Calculated properties

Formula	Space group	Case	Functional	Remark	Surface energy σ [J/m²]
Rh5NiIn6 (001)	P2/m	20.5 Å thick layer	vdW-DF3-opt1	doubtful: it includes the strain energy of another functional's geometry	1.27
Sr2PbGe2	Cmmm	(100) surface, 6.0 Å film	r2SCAN+rVV10	-	0.91
LiC6	P6/mmm	(10-10) surface, 11.2 Å film	r2SCAN+D3(BJ)	doubtful: it includes the strain energy of another functional's geometry	4.20
CdZn2Se3 (010)	Cc	6.1 Å thick layer	DFT (PBEsol)	-	0.41
Y4Zn3Al (10-10)	R-3m	7.2 Å thick layer	PET-MAD-S 1.6 (machine-learned potential)	-	1.28
CaLa2Ir	R-3m	(11-20) surface, 4.1 Å film	hybrid DFT (HSE06)	doubtful: it includes the strain energy of another functional's geometry	0.80
PtPdTe2Se2 (010)	Pc	19.6 Å thick layer	DFT (PBEsol)	-	0.42
Pd3Te2 (0001)	R32	7.9 Å thick layer	DFT (PBEsol)	-	1.17
SrMgZn2 (11-20)	R-3m	9.2 Å thick layer	DFT (r2SCAN)	doubtful: it includes the strain energy of another functional's geometry	0.74
ScV2Ga4 (101)	I4/mmm	16.0 Å thick layer	r2SCAN+D3(BJ)-ATM	doubtful: it includes the strain energy of another functional's geometry	1.89
WB2 (11-20)	R-3m	11.7 Å thick layer	DFT (PBEsol)	-	3.76
SrAgGe3	I4mm	(100) surface, 9.1 Å film	PET-OMat-S (machine-learned potential)	-	0.49
RbMgSb (100)	P4/nmm	21.8 Å thick layer	DFT-LDA	-	0.51
YIrZn (100)	Cmcm	8.3 Å thick layer	HSEsol	doubtful: it includes the strain energy of another functional's geometry	1.57
KLaNb2O6 (100)	I-42m	11.3 Å thick layer	DFT (PBEsol)	-	1.26
In2Ga2S3Se3 (100)	C2	4.8 Å thick layer	DFT (r2SCAN)	doubtful: it includes the strain energy of another functional's geometry	0.30
Sc5Ru4Au (110)	P4/mmm	4.5 Å thick layer	PET-MAD-S 1.6 (machine-learned potential)	-	1.90
CsHO (100)	Pnma	8.8 Å thick layer	HISS	doubtful: it includes the strain energy of another functional's geometry	0.20
Ti4GaGeN2 (11-20)	P-6m2	4.5 Å thick layer	PET-OMAD-S (machine-learned potential)	-	2.19
CdS (100)	P42/mnm	10.6 Å thick layer	BEEF-vdW	doubtful: it includes the strain energy of another functional's geometry	0.29
Ta4W (100)	I4/m	3.6 Å thick layer	PET-OMat-S (machine-learned potential)	-	2.83
CoPd2 (001)	I4/mmm	5.5 Å thick layer	hybrid DFT (HSE06)	doubtful: it includes the strain energy of another functional's geometry	1.16
ScGa2AlO6 (001)	C2/c	7.7 Å thick layer	hybrid DFT (HSE06)	-	1.45
HfNiSi3 (100)	Cmmm	7.7 Å thick layer	optPBE-vdW	doubtful: it includes the strain energy of another functional's geometry	1.38